a collision-limit estimate on CCSD(T)//PBE0-D3(BJ) gives the gas-phase reaction AlCl(NH2)2 → Al(NH2)2 + Cl (remark: not checked against measurements) a log10(k∞,max/s⁻¹) at 200 °C of -38.8, a log10(k∞,max/s⁻¹) at 300 °C of -29.1 and a log10(k∞,max/s⁻¹) at 400 °C of -22.3. RPBE ΔSCF on r2SCAN+rVV10 geometries gives a Co atom (in C10H8Co; bonded to 10 C, and to Co of the surface) of reacted CoCp2 (split into C10H8Co (on Co) and 2 × H (on Co)) on bare Co(0001) (coverage 1.19 per nm²) (remark: its lab check passed, but had no case like this; other products may be lower; less sure for a transition metal in a compound) a XPS chemical shift of Co 2p3/2 from the substrate component of 1.18 eV. harmonic transition-state theory on rev-vdW-DF2 predicts that the reaction SiH3OC(CH3)(CHC(CH3)(O))* → SiH2OC(CH3)(CHC(CH3)(O))* + H* on Si-terminated NiSi2(111) (remark: this method missed its lab check on barriers; a lower, chelated state may have been missed) has a log10 of the forward rate constant in s⁻¹ at 200 °C of 4.5, a log10 of the forward rate constant in s⁻¹ at 300 °C of 5.8 and a log10 of the forward rate constant in s⁻¹ at 400 °C of 6.8. optB88-vdW//rev-vdW-DF2 predicts that CH3CO adsorbed on Cu(111) (remark: the same calculation in rev-vdW-DF2 missed its lab check) has an E_f [CH4(g)/H2O(g)/H2(g) reference] of 2.52 eV. RPBE on r2SCAN+rVV10 geometries predicts that Fe (single atom) / free-standing pristine 1L GaS (remark: not checked against measurements) has a penetration barrier through the sheet from the most stable site of 2.01 eV. ωB97M-V//ωB97X-D3(BJ) predicts that gaseous YMeCl (name: chloro(methyl)yttrium) (remark: not checked against measurements) has an adiabatic electron affinity of 1.19 eV. ωB97M-V//ωB97X-D3(BJ) gives the gas-phase dissociation Ge(OH)(OiPr) → Ge(OiPr) + OH (remark: not checked against measurements) a bond dissociation energy D_0 of 4.50 eV. LAK ΔSCF on r2SCAN geometries gives the nearest metal to an H on metal at an O vacancy holding one H (charge +1) in a-InGaZnO4 (remark: not checked against measurements; a learned potential made the glass; some sites include a lasting rearrangement of the glass) an intersite spread in the chemical shift of the Ga 2p photoelectron binding energy (1σ, restricted to the 22 sites where that atom is Ga) of 0.26 eV. HSE06//r2SCAN+rVV10 predicts that the F-terminated α-cristobalite SiO2(101) surface (4.9 F/nm²) after replacement of 2.5 O atoms per nm² with 2 F each (1.63 nm² cell) has a change in vacuum level on surface modification, aligned to the potential in the slab interior of 0.09 eV. DFT-PBEsol predicts that NiPdAs (nickel palladium arsenide) (#189) (r2SCAN structure) has a resistivity–mean free path product for transport along a, constant-λ approximation of 12.6 ×10⁻¹⁶ Ω m², a ρ₀λ product along c (constant mean free path approximation) of 12.6 ×10⁻¹⁶ Ω m² and a ρ×λ figure of merit (constant mean free path, from the isotropic average of the conductivity tensor) of 12.6 ×10⁻¹⁶ Ω m². scalar-relativistic CCSD(T) gives a two-atom system of uncharged Be and Cs in free space (lowest electronic state found, relative to the separate atoms) (remark: not checked against measurements) a pair interaction energy at an interatomic distance of 0.9 Å of 88.01 eV, a pair interaction energy at an interatomic distance of 1 Å of 61.98 eV, a pair interaction energy at an interatomic distance of 1.1 Å of 43.95 eV, a pair interaction energy at an interatomic distance of 1.2 Å of 31.14 eV, a pair interaction energy at an interatomic distance of 1.3 Å of 22.09 eV and a pair interaction energy at an interatomic distance of 1.4 Å of 15.80 eV. rev-vdW-DF2 on r2SCAN+rVV10 geometries gives In adatom on substrate-free graphene with a V_2 (divacancy) defect (remark: not checked against measurements; a trap on the path costs more to leave; leaving the opening costs more) an activation energy for penetration of the sheet from the site where it lands of 0.90 eV. ωB97X-D3(BJ) predicts that gaseous Ga(iPr)2⁺ (singlet, cation of: diisopropylgallium) has a center-to-ligand Ga-C separation of 1.944 Å and a ∠C–Ga–C of 180 °. DD-r2SCAN gives S on O's site in monoclinic ZrO2 (P21/c) (on the O site with 3 Zr neighbours at a mean 2.09 Å, net spin 1 μB at charge +3 and 0 μB at charge +2, in a metastable form at charge +2) (remark: it has rearranged away from the named sites; one charge is never the lowest (negative U); the host also self-traps holes; such values missed their lab check) an E_em^vert (h⁺ capture, initial q = +2) of 0.38 eV and a vertical absorption energy for exciting a valence band electron to the defect at charge +3 of 2.55 eV. HSE06+rVV10 on r2SCAN+rVV10 geometries predicts that single Pt atom on freestanding 1T-HfS2 monolayer with one S vacancy in the top S layer (remark: the same calculation in r2SCAN+rVV10 missed its lab check) has a −ΔE_ads at the most stable site, relative to the free atom of 7.33 eV, an E_TS (through-sheet penetration, free atom = 0) of -4.36 eV, an energy relative to an adatom on the pristine sheet at its deepest site of -2.84 eV and an energy change from an adatom on the pristine sheet to the transition state for crossing the sheet of 0.13 eV. optB88-vdW//rev-vdW-DF2 gives cleavage of bromine from surface-bound TaBr5, with TaBr4 and Br both staying adsorbed, on Al3Ta(110) terminated by aluminum (remark: the same calculation in rev-vdW-DF2 missed its lab check; the program warned about an electronic state) a reaction barrier measured from the adsorbed reactant of 0.16 eV and an apparent activation barrier, referenced to the gas-phase reactant of -2.21 eV. ωB97M-V//r2SCAN+rVV10 predicts that Hf(NEtMe)4 adsorbed on hydroxylated monoclinic HfO2(-111), with 2.3 terminal OH and 2.3 bridging OH per nm² (coverage 0.76 per nm², intact) (remark: not checked against measurements) has a binding energy to the surface (negative if bound) of -2.80 eV. one-shot HSE06 on r2SCAN+rVV10 orbitals and geometries gives a free-standing (110) film of 7 cation layers cut from cubic (fluorite, Fm-3m) CeO2 (bare) (remark: this method missed its lab check; the k-mesh can miss a band edge) a bulk-referenced ionization potential (average of the two surfaces) of 6.03 eV. r2SCAN with HSE06 band edges predicts that interstitial Ru (Ru_i) in Si2ON2 (#36) (remark: a lower state may be missing; less sure for a partly filled d or f shell; an unsure finite-size correction; the host's gap may be too narrow) has a (2+/+) double donor level above the valence band of 1.62 eV and a (2+/+) double donor level below the conduction band of 5.00 eV. optB88-vdW//rev-vdW-DF2 gives the reaction CCHC(C)CHCCHC* → CCHC(C)CHC* + CHC* on Ru(10-11) (remark: not checked against measurements) a reaction energy relative to isolated adsorbed species, without coadsorbate interactions of -0.07 eV. r2SCAN+rVV10 gives P42/nmc tetragonal HfO2 containing 25% zirconium on the metal sites (stress-free, one quasi-random Hf24Zr8O64 cell) a unit-cell volume per cation site of 33.11 Å3. r2SCAN+rVV10 predicts that Al0.67Sc0.33N, layered hexagonal, buckling suppressed by constraint, Gd dopant on 8.33% of cation sites (stress-free, one quasi-random Al28Sc16Gd4N48 cell) has an ECN of N of 4.3 and an average bond length l_av of N of 2.038 Å. PBE0-D3(BJ)//ωB97X-D3(BJ) predicts that the gas-phase dissociative electron attachment e⁻ + Cu(acac)(SMe2) → Cu(SMe2) + acac⁻ (acac: acetylacetonato) (remark: not checked against measurements) has a thermodynamic threshold energy at 0 K of 1.37 eV. ωB97X-D3(BJ) gives the vapor-phase oxidative addition (OA) step RhCl(PF3) + NH3 → RhH(NH2)Cl(PF3) an entropy of the singlet transition state relative to the separated reactants at 298 K and 1 bar of -154.2 J/(mol K) and a ZPE(TS) − ΣZPE(isolated reactants) for the singlet path of -1.2 kJ mol⁻¹. ωB97M-V/SMD//B3LYP-D4 predicts that the first saddle point on the pathway for aqueous-phase Si–N cleavage by HCl in a Si(NH2)3–NHSiH3 cluster representing silicon nitride (3 further explicit waters, etchant at 1 mol/L, its parts already together, associative path; at this point: Si-Cl forms) has a WBI of the Si–N bond to the leaving group of 0.51, an IAO-derived charge of the silicon center of 1.68 e, an IAO charge on the leaving N of -0.94 e and a Wiberg bond order of the Si–Cl bond being formed of 0.27. scalar-relativistic MP2 gives a two-atom system of uncharged Rb and Pb in free space (lowest electronic state found, head-on collision, by centre-of-mass energy) (remark: not checked against measurements) an apsis of the collision at 300 eV of 0.984 Å, an apsis of the collision at 1000 eV of 0.729 Å and an apsis of the collision at 3000 eV of 0.528 Å. LDA on rescaled PBEsol geometries gives a step running parallel to [010] on Al-terminated (100) terraces of intermetallic NiAl (#221) (unreconstructed, one layer high, from the vicinal (401) surface with terraces 11.4 Å wide, lowest-energy edge termination in PBEsol at midway chemical potentials, whose least coordinated atom is Al with 8 neighbours, with 0.5 fewer Al atoms per period than the crystal and its terraces would have) (remark: the same calculation in r2SCAN+rVV10 missed its lab check) a step formation energy per period at chemical potentials midway between the elemental limits of 37 meV, a ledge energy per unit length at the centre of the chemical potential window set by the pure elements of 13.1 meV/Å, a formation energy per step period at the chemical potential of elemental nickel of -318 meV and a formation energy per step period at the chemical potential of elemental aluminum of 392 meV. B3LYP-D4/C-PCM with 12 explicit outer waters gives MoO2Cl2(OH)(H2O)⁻ (aq) (octahedral, singlet) an average bond distance r(Mo–Cl) of 2.579 Å, a mean Mo–O(oxido) bond length of 1.714 Å, an average Mo–OH bond length of 1.857 Å, a ⟨r(Mo–OH2)⟩ of 2.339 Å, a hydrogen-bond number N_HB (donor: solute, acceptor: outer waters) of 3 and a number of H-bonds accepted by the solute from the outer waters of 8. DFT-HSE06 predicts that a V_O in a stack of (010) m-HfO2 between Mo(110) electrodes (4.4 Å from the electrode's outer plane at interface 1, in the monoclinic HfO2, at a site bonded to 3 Hf, 9.4×10¹³ per cm²) (remark: one site in one model; includes a wider rearrangement of the stack; not checked against measurements) has a formation energy at the metal gate Fermi level, chemical potential from O2 molecules of 6.22 eV, a gettering energy of this site's O into interior interstitial sites of the electrode (negative = favorable) of 5.73 eV and a reaction energy for moving this site's oxygen atom to the nearer interface (negative = exothermic) of 1.80 eV. DFT-r2SCAN gives wurtzite Al0.83Sc0.17N with Ga on 8.33% of the cation sites (stress-free, one quasi-random Al36Sc8Ga4N48 cell) (remark: the same calculation in r2SCAN+rVV10 missed its lab check) a piezoelectric coupling coefficient k_t^2 of 10.2 %. DFT-r2SCAN gives oxygen vacancy in amorphous indium–gallium–zinc oxide (In:Ga:Zn atomic ratio 4:1:1) (mean over samples) (remark: a learned potential made the glass; not checked against measurements) an E_m (long-range, from the deepest site), q = +2 of 1.31 eV. harmonic transition-state theory on r2SCAN+rVV10//rev-vdW-DF2 gives the reaction MoHCp(CO)3* → MoH(cyclo[CCHCHCHCH])(CO)3* + H* on Mo(110) (remark: the same calculation in rev-vdW-DF2 missed its lab check on barriers; a much lower path may exist; it probably has a faster way to split) a log10 of the forward rate constant in s⁻¹ at 200 °C of -3.5, a log10 of the forward rate constant in s⁻¹ at 300 °C of -0.4, a log10 of the forward rate constant in s⁻¹ at 400 °C of 1.8, a log10 of the reverse rate coefficient in s⁻¹ per surface site at 300 °C, for unit coverages of the reacting species of -4.2 and a log10 of the reaction probability per gas-surface collision at 300 °C of 0.0.